First-principles data

Crystal; Space group; Method; net spin moment [μB per atom]
orthorhombic RbGd2CuTe4; Cmcm; r2SCAN+rVV10; 0.00